the aqueous oxidation of the Ge-Si bond of Ge(SiH3)(OH)2-SiH3 (a cluster model of SiGe) by HO2⁻, 2 further explicit waters, etchant at 1 mol/L, multistep oxidation by ωB97M-V/C-PCM//B3LYP-D4 (remark: this method missed its lab check; the change with temperature is unreliable; another path, with a much lower barrier, may be taken instead; ωB97M-V's barriers for Ge and SiGe are far above those from measured etch rates) → per-bond log10 TST rate (rate in s⁻¹) for 1 M etchant at T = 80 °C 6.4
aqueous cleavage of the Sn-O bond of Sn(OH)3-OGa(OH)2(H2O) (a cluster model of an oxide of In, Ga, Zn or Sn, such as IGZO or ITO) by HF with H3O⁺, pathway with the new ligand coordinating to the metal first, 3 additional explicit waters, preformed etchant complex at 1 mol/L by r2SCAN-D4/SMD//B3LYP-D4 (remark: this method missed its lab check; the change with temperature is unreliable; the metal has fewer neighbors than in many solids, so may react far more easily than its film; the metal may hold too few waters; ωB97M-V's barriers on metals are below measured ones; forms with a further bridge, which can be much lower, were left out) → log10 of the Eyring rate constant per bond (s⁻¹) at 80 °C and 1 M preassociated etchant 5.0
F⁻-induced rupture of the Si–Si bond in the model silicon cluster SiH(SiH3)2-SiH3 in water with NH4⁺ present, explicit solvation by 3 extra waters, 1 molar etchant in preassociated form, associative channel by PBE0-D3(BJ)/SMD//B3LYP-D4 (remark: this method missed its lab check; the change with temperature is unreliable) → log10 of the Eyring rate constant per bond (s⁻¹) at 80 °C and 1 M preassociated etchant -8.0
rupture of the Ge–N bond of Ge(OH)3-NHGe(OH)3 (a molecular model of the oxidised surface of germanium nitride) by the HF2⁻ anion in water, extra explicit waters: 3, etchant: 1 M, mechanism: associative by PBE0-D3(BJ)/SMD//B3LYP-D4 (remark: this method missed its lab check; the change with temperature is unreliable) → per-bond log10 TST rate (rate in s⁻¹) for 1 M etchant at T = 80 °C 7.9
aqueous oxidation of the Si-Si bond of SiH2(OH)-SiH2CH3 (a cluster model of carbon-doped silicon) by HO2⁻, stepwise oxidative pathway, 1 M etchant, 3 added explicit waters by r2SCAN-D4/SMD//B3LYP-D4 (remark: this method missed its lab check; the change with temperature is unreliable) → per-bond log10 TST rate (rate in s⁻¹) for 1 M etchant at T = 80 °C 7.6
aqueous-phase ring-opening Si–O cleavage by HF at the SiF2-O linkage of SiF2O(SiH2O) (a cluster model of strained SiO2), extra explicit waters: 3, etchant: 1 M, mechanism: associative by ωB97M-V/C-PCM//B3LYP-D4 (remark: this method missed its lab check; the change with temperature is unreliable; rough, as its top isn't a saddle) → per-bond log10 TST rate (rate in s⁻¹) for 1 M etchant at T = 80 °C 6.4
Si-N bond breaking by H2O (aqueous, Si3N4 cluster model Si(OH)3-NH2), pure water, 2 explicit water molecules added, via the associative pathway by r2SCAN-D4/SMD//B3LYP-D4 (remark: this method missed its lab check; the change with temperature is unreliable; ωB97M-V's Si-N barriers are far below those from measured etch rates) → log10 of the pseudo-first-order Eyring rate constant per bond in s⁻¹ at 80 °C in pure water 5.7, log10 of the pseudo-first-order Eyring rate constant per bond in s⁻¹ at 160 °C in pure water 5.3
Si–Ge oxidation reaction between HO2⁻ and the SiH3–GeH3 molecular cluster model of SiGe in aqueous solution, stepwise oxidative pathway, 1 M etchant, 3 added explicit waters by PBE0-D3(BJ)/SMD//B3LYP-D4 (remark: this method missed its lab check; the change with temperature is unreliable; ωB97M-V's barriers for Ge and SiGe are far above those from measured etch rates) → per-bond log10 TST rate (rate in s⁻¹) for 1 M etchant at T = 80 °C 5.4
aqueous-phase rupture of the Si–O linkage in Si(OH)3-OGe(OH)3, a cluster mimicking the oxide on SiGe, by the HF2⁻ anion, extra explicit waters: 3, etchant: 1 M, mechanism: associative by r2SCAN-D4/SMD//B3LYP-D4 (remark: this method missed its lab check; the change with temperature is unreliable) → per-bond log10 TST rate (rate in s⁻¹) for 1 M etchant at T = 80 °C 6.1
wet-etch step in which aqueous OH⁻ breaks the Al-Sb bond of the AlSb cluster model Al(OH)2(H2O)-SbH2, 3 additional explicit water molecules, 1 M etchant, hydrolysis by PBE0-D3(BJ)/SMD//B3LYP-D4 (remark: this method missed its lab check; the change with temperature is unreliable; the metal has fewer neighbors than in many solids, so may react far more easily than its film; the metal may hold too few waters; ωB97M-V's barriers on metals are below measured ones) → per-bond log10 TST rate (rate in s⁻¹) for 1 M etchant at T = 80 °C 11.4
aqueous SiF3-OGe(OH)3 + HF reaction (Si–O cleavage, SiGe oxide cluster model), extra explicit waters: 3, etchant: 1 M, mechanism: associative by ωB97M-V/C-PCM//B3LYP-D4 (remark: this method missed its lab check; the change with temperature is unreliable) → per-bond log10 TST rate (rate in s⁻¹) for 1 M etchant at T = 80 °C 4.9
wet-etch step in which aqueous HF2⁻ breaks the Si-Ge bond of the SiGe cluster model Si(OH)3-GeH3, extra explicit waters: 3, etchant: 1 M, mechanism: associative by LC-ωPBE-D3(BJ)/SMD//B3LYP-D4 (remark: this method missed its lab check; the change with temperature is unreliable; ωB97M-V's barriers for Ge and SiGe are far above those from measured etch rates) → per-bond log10 TST rate (rate in s⁻¹) for 1 M etchant at T = 80 °C 1.9
H2SO4-assisted hydrolysis of the Si–N bond in the silicon nitride cluster model Si(OH)3-N(SiH3)2 in aqueous solution, explicit solvation by 3 extra waters, 1 molar etchant in preassociated form, associative channel by LC-ωPBE-D3(BJ)/SMD//B3LYP-D4 (remark: this method missed its lab check; the change with temperature is unreliable; ωB97M-V's Si-N barriers are far below those from measured etch rates) → log10 of the Eyring rate constant per bond (s⁻¹) at 80 °C and 1 M preassociated etchant 3.6, log10 of the Eyring rate constant per bond (s⁻¹) at 160 °C and 1 M preassociated etchant 3.3
Si-N bond breaking by aqueous N(CH3)4⁺/OH⁻ etchant in the Si nitride model cluster SiF3-NHSiH3, explicit solvation by 3 extra waters, 1 molar etchant in preassociated form, associative channel by LC-ωPBE-D3(BJ)/SMD//B3LYP-D4 (remark: this method missed its lab check; the change with temperature is unreliable; ωB97M-V's Si-N barriers are far below those from measured etch rates) → log10 of the Eyring rate constant per bond (s⁻¹) at 80 °C and 1 M preassociated etchant 3.9
aqueous cleavage of the Ga-O bond of Ga(OH)2(H2O)-OGa(OH)2(H2O) (a cluster model of Ga2O3) by oxalic acid, 3 additional explicit waters, etchant concentration 1 mol/L, via initial coordination of the entering group to the metal by LC-ωPBE-D3(BJ)/SMD//B3LYP-D4 (remark: this method missed its lab check; the change with temperature is unreliable; the metal has fewer neighbors than in many solids, so may react far more easily than its film; the metal may hold too few waters; ωB97M-V's barriers on metals are below measured ones; forms with a further bridge, which can be much lower, were left out) → per-bond log10 TST rate (rate in s⁻¹) for 1 M etchant at T = 80 °C 4.5
aqueous oxidation of the Si-H bond of Si(OSiH3)3-H (a cluster model of silicon's native oxide) by H2O2 with HCl, extra explicit H2O: 3, etchant: 1 M and preassociated, oxidation: multistep by ωB97M-V/C-PCM//B3LYP-D4 (remark: this method missed its lab check; the change with temperature is unreliable) → log10 of the Eyring rate constant per bond (s⁻¹) at 80 °C and 1 M preassociated etchant -7.9
F⁻ attack on the germanium model cluster GeH2(OH)-GeH3 with Ge–Ge bond rupture in aqueous solution, extra explicit waters: 3, etchant: 1 M, mechanism: associative by PBE0-D3(BJ)/SMD//B3LYP-D4 (remark: this method missed its lab check; the change with temperature is unreliable; ωB97M-V's barriers for Ge and SiGe are far above those from measured etch rates) → per-bond log10 TST rate (rate in s⁻¹) for 1 M etchant at T = 80 °C -7.6
aqueous cleavage of the Sn-O bond of Sn(OH)3-OGa(OH)2(H2O) (a cluster model of an oxide of In, Ga, Zn or Sn, such as IGZO or ITO) by H3PO4, 3 additional explicit waters, etchant concentration 1 mol/L, via initial coordination of the entering group to the metal by r2SCAN-D4/SMD//B3LYP-D4 (remark: this method missed its lab check; the change with temperature is unreliable; rough, as its top isn't a saddle; the metal has fewer neighbors than in many solids, so may react far more easily than its film; the metal may hold too few waters; ωB97M-V's barriers on metals are below measured ones; forms with a further bridge, which can be much lower, were left out) → per-bond log10 TST rate (rate in s⁻¹) for 1 M etchant at T = 80 °C 4.4, per-bond log10 TST rate (rate in s⁻¹) for 1 M etchant at T = 160 °C 5.9
the aqueous oxidation of the Ge-Ge bond of GeH(GeH3)F-GeH3 (a cluster model of germanium) by peracetic acid, 3 further explicit waters, etchant at 1 mol/L, multistep oxidation by LC-ωPBE-D3(BJ)/SMD//B3LYP-D4 (remark: this method missed its lab check; the change with temperature is unreliable; ωB97M-V's barriers for Ge and SiGe are far above those from measured etch rates) → per-bond log10 TST rate (rate in s⁻¹) for 1 M etchant at T = 80 °C -9.5
the aqueous cleavage of the Si-N bond of Si(NH2)2(OH)-NH2 (a cluster model of silicon nitride) by acid hydrolysis with H3O⁺, 3 further explicit waters, etchant at 1 mol/L, associative path by PBE0-D3(BJ)/SMD//B3LYP-D4 (remark: this method missed its lab check; the change with temperature is unreliable; ωB97M-V's Si-N barriers are far below those from measured etch rates) → per-bond log10 TST rate (rate in s⁻¹) for 1 M etchant at T = 80 °C 8.0, per-bond log10 TST rate (rate in s⁻¹) for 1 M etchant at T = 160 °C 9.2
Ge cluster model GeF3-GeH3 undergoing Ge-Ge oxidation by peroxyacetic acid in water, stepwise oxidative pathway, 1 M etchant, 3 added explicit waters by ωB97M-V/C-PCM//B3LYP-D4 (remark: this method missed its lab check; the change with temperature is unreliable; B3LYP-D4 and ωB97M-V disagree, so the saddle may be misplaced; ωB97M-V's barriers for Ge and SiGe are far above those from measured etch rates) → per-bond log10 TST rate (rate in s⁻¹) for 1 M etchant at T = 80 °C -0.2
aqueous oxidation of the Si-Si bond of Si(OH)-Si at a corner of a ten-atom cage cut from silicon and capped with H, as on a (111) face (a cluster model of silicon) by HO2⁻, stepwise oxidative pathway, 1 M etchant, 3 added explicit waters by PBE0-D3(BJ)/SMD//B3LYP-D4 (remark: this method missed its lab check; the change with temperature is unreliable) → per-bond log10 TST rate (rate in s⁻¹) for 1 M etchant at T = 80 °C 6.2
cleavage of the Si–Ge bond by aqueous F⁻ in the Si(SiH3)2(OH)-GeH3 cluster model of SiGe, extra explicit waters: 3, etchant: 1 M, mechanism: associative by r2SCAN-D4/SMD//B3LYP-D4 (remark: this method missed its lab check; the change with temperature is unreliable; rough, as its top isn't a saddle; a lower path may exist; ωB97M-V's barriers for Ge and SiGe are far above those from measured etch rates) → per-bond log10 TST rate (rate in s⁻¹) for 1 M etchant at T = 80 °C 2.2
aqueous Si–O scission in a Si(OH)2F-OSi(OH)3 cluster used to model SiO2 (H2O as the attacking species, H2PO4⁻ as the assisting anion), extra explicit waters: 3, etchant: 1 M, mechanism: associative by r2SCAN-D4/SMD//B3LYP-D4 (remark: this method missed its lab check; the change with temperature is unreliable) → per-bond log10 TST rate (rate in s⁻¹) for 1 M etchant at T = 80 °C 3.8, per-bond log10 TST rate (rate in s⁻¹) for 1 M etchant at T = 160 °C 5.3
the aqueous oxidation of the Ge-Sn bond of Ge(OH)3-SnH3 (a cluster model of GeSn) by peracetic acid, 3 further explicit waters, etchant at 1 mol/L, multistep oxidation by ωB97M-V/C-PCM//B3LYP-D4 (remark: this method missed its lab check; the change with temperature is unreliable; B3LYP-D4 and ωB97M-V disagree, so the saddle may be misplaced) → per-bond log10 TST rate (rate in s⁻¹) for 1 M etchant at T = 80 °C -1.9
wet-etch step in which aqueous HF2⁻ breaks the Si-O bond of the SiO2 cluster model Si(OH)2F-OSiH3, extra explicit waters: 3, etchant: 1 M, mechanism: associative by PBE0-D3(BJ)/SMD//B3LYP-D4 (remark: this method missed its lab check; the change with temperature is unreliable) → per-bond log10 TST rate (rate in s⁻¹) for 1 M etchant at T = 80 °C 4.8
H3PO4-induced Si-Cl cleavage in Si(SiH3)3-Cl (halogen-etched Si cluster model, aqueous), extra explicit waters: 3, etchant: 1 M, mechanism: associative by PBE0-D3(BJ)/SMD//B3LYP-D4 (remark: this method missed its lab check; the change with temperature is unreliable; rough, as its top isn't a saddle) → per-bond log10 TST rate (rate in s⁻¹) for 1 M etchant at T = 80 °C 0.5, per-bond log10 TST rate (rate in s⁻¹) for 1 M etchant at T = 160 °C 0.9
HCl attack on a GeH2(SiH3)-OH cluster representing SiGe with Ge–O bond rupture in aqueous medium, explicit solvation by 3 extra waters, 1 molar etchant in preassociated form, associative channel by PBE0-D3(BJ)/SMD//B3LYP-D4 (remark: this method missed its lab check; the change with temperature is unreliable) → log10 of the Eyring rate constant per bond (s⁻¹) at 80 °C and 1 M preassociated etchant 7.9
F⁻ attack on the germanium model cluster Ge(GeH3)2F-GeH3 with Ge–Ge bond rupture in aqueous solution, extra explicit waters: 3, etchant: 1 M, mechanism: associative by LC-ωPBE-D3(BJ)/SMD//B3LYP-D4 (remark: this method missed its lab check; the change with temperature is unreliable; ωB97M-V's barriers for Ge and SiGe are far above those from measured etch rates) → per-bond log10 TST rate (rate in s⁻¹) for 1 M etchant at T = 80 °C -10.7
water attack on cluster-modeled GeSn (GeF3-SnH3) with Ge-Sn bond rupture in aqueous solution, pure water, 3 explicit water molecules added, via the associative pathway by r2SCAN-D4/SMD//B3LYP-D4 (remark: this method missed its lab check; the change with temperature is unreliable) → log10 of the pseudo-first-order Eyring rate constant per bond in s⁻¹ at 80 °C in pure water -9.4, log10 of the pseudo-first-order Eyring rate constant per bond in s⁻¹ at 160 °C in pure water -7.1
aqueous cleavage of the Si-O bond of SiF-O at a corner of the cage Si4O6, whose other corners bear H (a cluster model of SiO2) by water, pure water, 3 explicit water molecules added, via the associative pathway by PBE0-D3(BJ)/SMD//B3LYP-D4 (remark: this method missed its lab check; the change with temperature is unreliable) → log10 of the pseudo-first-order Eyring rate constant per bond in s⁻¹ at 80 °C in pure water 6.8, log10 of the pseudo-first-order Eyring rate constant per bond in s⁻¹ at 160 °C in pure water 6.5
Si-O bond-breaking step in wet etching of low-k SiCOH (modeled by the Si(CH3)2F-OSiH3 cluster) by aqueous OH⁻, extra explicit waters: 3, etchant: 1 M, mechanism: associative by DLPNO-CCSD(T)/CBS//B3LYP-D4 plus ωB97M-V/SMD solvation (remark: this method missed its lab check; the change with temperature is unreliable) → per-bond log10 TST rate (rate in s⁻¹) for 1 M etchant at T = 80 °C 3.2